We ran PBEsol on bismuth-site antimony (Sb_Bi) in TlBiF6 (space group No. 148) (sublattice concentration 1/4) (remark: doubtful: it relaxed to a cell whose proportions differ from the given one's by over 8%) and found that its energy of substitution is 0.30 eV.
We ran PBEsol on platinum-site palladium (Pd_Pt) in Al3AuPt2Zr3 (space group No. 157) (sublattice concentration 1/6) and found that its energy of substitution is 0.82 eV.
When aluminum-site zinc (Zn_Al) (next to 8 Al and 4 Ta) in Al5Ta4 (space group No. 139) (sublattice concentration 1/15) is calculated with PET-MAD-S 1.6 (machine-learned potential), the energy of substitution is 0.11 eV.
We ran rVV10 on selenium-site carbon (C_Se) in 2H-tantalum diselenide (sublattice concentration 1/16) and found that its energy of substitution is 2.18 eV.
We ran r2SCAN on Si substituting for Sb (site 3 of 3) in Ga6PAs2Sb3 (space group P1) (1 in 6) and found that its energy of substitution is 0.63 eV.
We ran HSE06 on cobalt-site manganese (Mn_Co) in TiCoScSi2 (space group No. 12) (sublattice concentration 1/6) and found that its energy of substitution is 1.90 eV.
We ran PBEsol on phosphorus-site arsenic (As_P) (next to 6 Ru and 3 Ti) in RuTiP (space group No. 157) (sublattice concentration 1/9) and found that its energy of substitution is 1.26 eV.
We ran TM on oxygen-site chlorine (Cl_O) in cadmium(II) oxide (CdO) (space group No. 140) (sublattice concentration 1/16) (remark: doubtful: it includes the strain energy of another functional's geometry) and found that its energy of substitution is 0.95 eV.
When Hf substituting for Zr in CaZrMn4Si4 (space group P4/mmm) (1 in 4) is calculated with HSE06 (remark: doubtful: it includes the strain energy of another functional's geometry), the energy of substitution is 0.50 eV.
When oxygen-site silicon (Si_O) (next to 4 La) in pyrochlore lanthanum zirconate (sublattice concentration 1/28) is calculated with r2SCAN, the energy of substitution is 11.53 eV.
When Nb substituting for Zr (4-fold site) in Zr3Ge2 (space group P4/mbm) (1 in 18) is calculated with PET-OMat-S (machine-learned potential), the energy of substitution is 0.36 eV.
When cobalt-site nickel (Ni_Co) in AgCo4Hf (space group No. 216) (sublattice concentration 1/16) is calculated with PBEsol, the energy of substitution is -0.26 eV.
We ran HSE06 on Cr substituting for Cd in zinc-blende CdS (space group F-43m) (1 in 16) (remark: doubtful: it includes the strain energy of another functional's geometry) and found that its energy of substitution is 0.56 eV.
When niobium-site hafnium (Hf_Nb) in Al9WNbTi (space group No. 8) (sublattice concentration 1/5) is calculated with PET-OMat-S (machine-learned potential), the energy of substitution is 0.26 eV.
When Si substituting for Al (site 1 of 2) in Sc3In2Al3N8 (space group P2/m) (1 in 6) is calculated with LDA (remark: doubtful: it includes the strain energy of another functional's geometry), the energy of substitution is 2.01 eV.
We ran PET-MAD-S 1.6 (machine-learned potential) on aluminum-site lead (Pb_Al) in Al3AuCa3Ge2 (space group No. 157) (sublattice concentration 1/9) and found that its energy of substitution is 0.77 eV.
When sulfur-site selenium (Se_S) (site 1 of 3) in β-indium sulphide (sublattice concentration 1/24) is calculated with vdW-DF3-opt2, the energy of substitution is 0.46 eV.
We ran MACE-MPA-0 (machine-learned potential) on indium-site lead (Pb_In) (site 1 of 2) in In2Sc3Y3N8 (space group No. 6) (sublattice concentration 1/4) and found that its energy of substitution is 1.57 eV.
When oxygen-site selenium (Se_O) in TaLaBa2O6 (space group No. 148) (sublattice concentration 1/18) is calculated with optB86b-vdW (remark: doubtful: it includes the strain energy of another functional's geometry), the energy of substitution is 3.82 eV.
When titanium-site tantalum (Ta_Ti) in Ti2SiAs3 (space group No. 115) (sublattice concentration 1/8) is calculated with HSE06 (remark: doubtful: it includes the strain energy of another functional's geometry), the energy of substitution is 0.47 eV.
When phosphorus-site tellurium (Te_P) in AlGa3P2Sb2 (space group No. 5) (sublattice concentration 1/8) is calculated with PBEsol (remark: doubtful), the energy of substitution is 1.02 eV.
We ran PBEsol on ruthenium-site palladium (Pd_Ru) in Sn2Ru (space group No. 140) (sublattice concentration 1/8) and found that its energy of substitution is -0.98 eV.
When Re substituting for Ta in TaTe4 (space group C2/c) (1 in 6) is calculated with r2SCAN (remark: doubtful), the energy of substitution is 2.04 eV.
When niobium-site tantalum (Ta_Nb) in NbHf2S3Te3 (space group No. 156) (sublattice concentration 1/4) is calculated with HSE06+D3(BJ), the energy of substitution is 0.09 eV.